compound; symmetry; case; functional; remark; highest zone-center phonon [cm-1]
In3GaAs4; P-4m2; -; BEEF-vdW; without LO-TO splitting; 228
LaAuGa2; R-3m; +3% (0001) biaxial strain, out-of-plane dimension fixed; DFT (PBEsol); without LO-TO splitting; 154